Calculated properties

1. C7H13N3O5 (P21): HSE06 computed least direct gap 5.49 eV, computed band gap with spin-orbit coupling 5.48 eV
2. CsHgTaCl6 (P312): r2SCAN+rVV10 computed least direct gap 1.84 eV, computed band gap with spin-orbit coupling 1.69 eV
3. CaPaCl6 (R-3): HSE06 computed least direct gap 3.35 eV
4. La2MnSnO6 (R-3): HSE06 computed least direct gap 3.46 eV, computed band gap with spin-orbit coupling 3.46 eV
5. LiMoF4 (P2_1/c): r2SCAN+U computed least direct gap 4.28 eV
6. CoTeBr (R3m): HSE06 computed least direct gap 2.56 eV, computed band gap with spin-orbit coupling 1.32 eV, computed least direct gap with spin-orbit coupling 2.34 eV
7. Rb2SeCl4 (I4/mmm): r2SCAN+rVV10 computed least direct gap 2.52 eV
8. Ag2MnP2S6 (C2/c): HSE06 computed least direct gap 3.28 eV